r2SCAN+D4 predicts that the (211) surface of tolovkite (IrSbS) (space group P213) (remark: may be polar) has a surface energy of 1.8 J/m2.

DFT-r2SCAN gives the (31-2) monoclinic TaBeB surface (space group C2/m, No. 12) a surface energy of 3.4 J/m2.

r2SCAN+rVV10 gives the (111) cubic TeSe₂O₆ surface (space group Pa-3, No. 205) a surface energy of 0.1 J/m2.

r2SCAN+U gives the (011) triclinic Cu₃Ta₇O₁₉ surface (space group P-1, No. 2) a surface energy of 1.2 J/m2.

DFT-r2SCAN predicts that the (101) surface of TaIrAl (space group Cmcm) has a surface energy of 2.4 J/m2.

r2SCAN+rVV10 predicts that the (100) tetragonal Hg₂Cd₂ZnTe₅ surface (space group I-4m2, No. 119) has a surface energy of 0.3 J/m2.

DFT-r2SCAN gives the (11-20) rhombohedral BaMgNi₂O₆ surface (space group R-3, No. 148) (treated as non-magnetic) (remark: may be polar) a surface energy of 1.3 J/m2.

DFT-r2SCAN gives the (211) surface of Ag (space group Fm-3m) a surface energy of 1.0 J/m2. Experimentally, Ag (Fm-3m) has a mean surface energy of 1.14 J/m².

DFT-r2SCAN predicts that the (11-2) monoclinic Ba₂Sr₃Ge₂N₆ surface (space group C2/c, No. 15) has a surface energy of 0.8 J/m2.

DFT-r2SCAN predicts that the (101) face of vigezzite (CaNb₂O₆) has a surface energy of 1.0 J/m2.

DFT-r2SCAN predicts that the (110) surface of Li2MgSiO4 (space group I-4) has a surface energy of 1.6 J/m2.

r2SCAN+rVV10 predicts that the (10-17) hexagonal InGaSe₂ surface (space group P6₃mc, No. 186) (remark: may be polar) has a surface energy of 0.6 J/m2.